Task: estimate the DFT-LDA result for Ge5SSe3Te (R3m).
Answer: calculated energy band gap 0.39 eV

Q: What does HSE give for tetragonal Sc2MoZn5 intermetallic (I4mm, no. 107)?
A: The calculated energy band gap is 0.00 eV.

Experimentally, unstrained AgCd2GaSe4 (phase not stated) has a band gap of 1.74 eV (77 K, approximate value).
Q: What does HSE give for AgCd2GaSe4 (I-42m) (on the lattice of AgCd2InSe4)?
A: The calculated energy band gap is 1.30 eV.

Task: estimate the SOGGA11 result for Ag5BiF8 (C2/m).
Answer: calculated energy band gap 2.16 eV

Task: estimate the HSE result for tetragonal Mg2YIr2 intermetallic (I4/mmm, no. 139) (at the lattice parameters of Mg2YFe2).
Answer: calculated energy band gap 0.00 eV

Task: estimate the GGA-PBEsol result for tetragonal strontium silver oxide SrAgO2 (P4/mmm, no. 123).
Answer: calculated energy band gap 0.00 eV

Task: estimate the SCAN+rVV10 result for orthorhombic Mg4SO3 (Amm2, no. 38).
Answer: calculated energy band gap 2.29 eV

Q: What does GW (G0W0 from r²SCAN) give for Ba2SrZnS4 (Cmmm)?
A: The calculated energy band gap is 2.60 eV.